Simulation summary

3C-SiC (F-43m), Sc on C's site, charge +1, Sc relaxed off the site, like an interstitial beside a vacancy, no free-carrier scattering, 1e20 defects/cm³ by PBEsol (partly with r2SCAN force constants) + T-matrix and Boltzmann transport (remark: the same calculation in r2SCAN missed its lab check on dopants that give free carriers; the defect's scattering is probably a little low; may not be converged in the phonon mesh; from a small supercell, whose images affect the defect strongly) → lattice thermal conductivity at 300 K (free paths limited by boundaries to 20 nm) 23.6 W/(m K), lattice thermal conductivity at 300 K (free paths limited by boundaries to 100 nm) 44.0 W/(m K), lattice thermal conductivity at 300 K (free paths limited by boundaries to 1000 nm) 73.8 W/(m K)